PBEsol predicts that Ga₂Ni₄La₃(010) (space group C2/m, monoclinic) (4.2 Å film) has a surface energy of 1.24 J/m².